crystal, symmetry, system, theory, result
Al7 Co1 Cu2 Ni3 Pt1, Amm2, -, DFT (r2SCAN), density of states within about 0.4 eV of the Fermi energy 0.288 states/eV per atom; spin polarization ratio near the Fermi energy 1.22 %; largest local spin magnetic moment μ_spin 0.851 μB
ordered Mg0.5Zn0.5La2, P4/mmm, "substitutional Ca on the Mg site (Ca_Mg), sublattice concentration 1/4", HISS, density of states within about 0.4 eV of the Fermi energy 1.008 states/eV per atom
Mo3 N4 Zr3, R32, "substitutional W on the Zr site (W_Zr), sublattice concentration 1/12", DFT (r2SCAN), density of states within about 0.4 eV of the Fermi energy 0.511 states/eV per atom
Mo5 N8 V3, P-6m2, "substitutional In on the Mo site (In_Mo) (site 1 of 3), dopant: In, 20%", DFT (PBEsol), density of states within about 0.4 eV of the Fermi energy 0.457 states/eV per atom; spin polarization ratio near the Fermi energy 7.53 %; total spin moment m_s of the cell 0.839 μB; largest local spin magnetic moment μ_spin 0.535 μB